Simulation summary

rev-vdW-DF2//r2SCAN+rVV10 predicts that atomic F adsorbed on α-cristobalite SiO2(101) with 4.9 Cl per nm² (coverage 0.61 per nm²) (remark: not checked against measurements; at best metastable, as a reacted form is lower in r2SCAN+rVV10) has an electronic adsorption energy ΔE_ads, exothermic negative of -0.92 eV and an adsorption energy relative to ½ F2 of 0.26 eV.